* YPS4 [I41/acd], F on S's site, site 32g at 0.09 0.11 0.0: r2SCAN with HSE06 band edges ZPL (e⁻ capture at q = 0) 1.69 eV, d_FC (electron capture, initial charge state 0) 0.88 eV, average phonon energy for electron capture in charge state 0 39 meV, lower bound on the Huang–Rhys factor S for electron capture in charge state 0 22.8, classical activation energy for non-radiative electron capture by a centre of charge 0 0.18 eV, luminescence band maximum for radiative capture of an electron by the defect with charge 0 0.81 eV
* Ca11Al14O32 [C2, monoclinic], small hole polaron: r²SCAN self-trapping energy E_ST 1.25 eV, level position above the VBM 2.54 eV, energy cost of the lattice distortion 1.29 eV
* In2TeO6 [P321, trigonal], (11-20) surface, 2 In termination above 2 O, from the bulk band edges: HSE06 conduction band minimum below the vacuum level 5.12 eV
* FeUSe3 [Cmcm, orthorhombic], (010) surface, a half-occupied layer of Fe termination above Se: r²SCAN change in distance of the outermost Fe atoms from the slab midplane on relaxation -1.74 Å
* Sr2TbAlSe5 [Cmc21, orthorhombic], strontium-site lithium, on the 4a site, fractional coordinates 0, 0.12, 0: r2SCAN+rVV10 with HSE06 band edges number of unpaired electrons (q = +1) 0.00, number of unpaired electrons (q = 0) 1, number of unpaired electrons (q = -1) 0.00
* KHfS2F [P21/m, monoclinic], hafnium-site aluminum: r2SCAN with HSE06 band edges (remark: further charges may be stable) ZPL (e⁻ capture at q = 0) 1.78 eV, d_FC (electron capture, initial charge state 0) 0.90 eV, average phonon energy for electron capture in charge state 0 29 meV, lower bound on the Huang–Rhys factor S for electron capture in charge state 0 31.5, classical activation energy for non-radiative electron capture by a centre of charge 0 0.21 eV, luminescence band maximum for radiative capture of an electron by the defect with charge 0 0.88 eV
* Ag2FeSnS4 [I-42m, tetragonal], (001) surface, a half-occupied layer of Ag termination above 2 S, pattern: 1 of 2 that end so: r²SCAN atom-projected moment m of the Fe atoms closest to the surface 3.30 Bohr magnetons
* CuAl3As2Se2 [P-4m2, tetragonal], hydrogen at an interstitial site, under the most favorable growth conditions for the defect: r2SCAN with HSE06 band edges formation energy with the Fermi level at midgap 1.81 eV